DFT results

PBEsol run on Al₃GaN₄ (Pm), +2.4% [100]/[010] shear strain finished: hole effective mass mh* harmonically averaged over directions = 0.752 m0, ΔE vs. the undeformed cell = 1.991 meV per atom, τ = 2.486 GPa
PBE+U run on LiCoOSe (R3m), at 1.5 GPa (remark: doubtful) finished: hole effective mass mh* harmonically averaged over directions = 3.493 m0
PBEsol run on AlB₂Ga₃N₆ (Cm), pressurized to 8 GPa finished: hole effective mass mh* harmonically averaged over directions = 0.703 m0
PBE run on MgO₂Zn (Pm) finished: hole effective mass mh* harmonically averaged over directions = 1.079 m0
PBEsol run on Ge₅N₈Sn (R-3m) (remark: doubtful) finished: hole effective mass mh* harmonically averaged over directions = 0.809 m0
LDA run on Bi₂GaO₆Sc (R-3) finished: hole effective mass mh* harmonically averaged over directions = 1.557 m0
PBE run on LiO₆RbTa₂ (R3m) finished: hole effective mass mh* harmonically averaged over directions = 1.613 m0
PBE run on Al₂O₆ScY (R32) finished: hole effective mass mh* harmonically averaged over directions = 0.940 m0
r²SCAN run on LaO₉Ta₃ (C2/m), uniaxial strain ∥ [010]: +2%, transverse dimensions constant (remark: doubtful) finished: hole effective mass mh* harmonically averaged over directions = 1.644 m0
PBEsol run on AlGa₃In₂N₆ (Cm), biaxially strained by -3% in the (001) plane finished: hole effective mass mh* harmonically averaged over directions = 0.355 m0, ΔE vs. the undeformed cell = 22.01 meV per atom, ⟨σ∥⟩ (tension positive) = -9.616 GPa
PBE+D3(BJ) run on zinc-blende AlP (F-43m), -1.6% biaxial strain in the (001) plane finished: hole effective mass mh* harmonically averaged over directions = 0.366 m0, ΔE vs. the undeformed cell = 4.312 meV per atom, ⟨σ∥⟩ (tension positive) = -2.179 GPa
PBE+D3 run on GeN₄Si₂ (P2₁/m), biaxially strained by +0.8% in the (001) plane finished: hole effective mass mh* harmonically averaged over directions = 1.093 m0